Simulation summary

With N12, we obtain for Ir2Si3 in P-4c2 an electronic DOS in a window of about ±0.4 eV centered on the Fermi energy of 0.507 states/eV per atom. Calculations on WMoRu5Ir in Amm2, no. 38 with HSE06 hybrid DFT yield an electronic DOS in a window of about ±0.4 eV centered on the Fermi energy of 0.631 states/eV per atom. With HSE06 hybrid DFT, we obtain for RuAuNi4Si6 in Pmm2, no. 25 an electronic DOS in a window of about ±0.4 eV centered on the Fermi energy of 0.214 states/eV per atom. Calculations on Pd3Te8 in R-3 with r2SCAN meta-GGA yield an electronic DOS in a window of about ±0.4 eV centered on the Fermi energy of 0.512 states/eV per atom. Calculations on Rh4IrPtAl6 in P4/mmm with WC yield an electronic DOS in a window of about ±0.4 eV centered on the Fermi energy of 0.311 states/eV per atom. Calculations on Ta2MnCuPt12 in I4/mmm, no. 139 (-0.5% biaxial strain in the (001) plane) with DFT (PBEsol) yield an electronic DOS in a window of about ±0.4 eV centered on the Fermi energy of 0.616 states/eV per atom, an electron spin polarization in an energy window around EF of 11.75 %, a maximum local spin moment of 3.841 μB, a strain energy of 0.732 meV/atom and an avg. in-plane stress (+ = tension) of -1.706 GPa. With LAK, we obtain for Ge8SiC7 in P3m1 an electronic DOS in a window of about ±0.4 eV centered on the Fermi energy of 0.222 states/eV per atom. Calculations on LaMn2GeSi in I4mm, no. 107 (spins alternating (100) planes) with r2SCAN meta-GGA yield an electronic DOS in a window of about ±0.4 eV centered on the Fermi energy of 0.482 states/eV per atom and a maximum local spin moment of 3.269 μB. With DFT (PBEsol), we obtain for Sn3V3C4Ge2 in Pmm2, no. 25 (on the lattice of Sn3Si3C4Ge2) an electronic DOS in a window of about ±0.4 eV centered on the Fermi energy of 0.643 states/eV per atom. With mBEEF, we obtain for Sr3Ta2TiO9 in P-3m1, no. 164 an electronic DOS in a window of about ±0.4 eV centered on the Fermi energy of 0.232 states/eV per atom. With r2SCAN+rVV10, we obtain for ZrMoGaC in P3m1, no. 156 an electronic DOS in a window of about ±0.4 eV centered on the Fermi energy of 0.438 states/eV per atom. Calculations on Te3MoO12 in Pmmm with DFT (PBEsol) yield an electronic DOS in a window of about ±0.4 eV centered on the Fermi energy of 0.295 states/eV per atom.